Simulation summary

crystal  system  theory  remark  a_armchair [angstrom]  length of the zigzag lattice vector [angstrom]  vertical centre-to-centre distance between the highest and lowest atoms [angstrom]  cation off-centering along the armchair direction [angstrom]  2D polarization (in-plane) [pC/m]  Z_eff per metal atom over its polar displacement [e]
monolayer SnSe in the SnS structure  subjected to +1% biaxial strain, after structural optimization of a polar input geometry  DFT (LDA)  not checked against measurements  4.239  4.240  2.69  0.115  114  5.5
monolayer GeS in the SnS structure  subjected to -1% biaxial strain, after structural optimization of a polar input geometry  DFT-r2SCAN  not checked against measurements  4.643  3.500  2.61  0.710  564  4.0